DFT results

Compound & Method & Interface energy [J/m²] \\
\hline
RhSi/Si(100) Schottky contact, with segregated Sr & r²SCAN & 0.93 \\
Nb/AlN(0001) Schottky contact & r²SCAN & 1.92 \\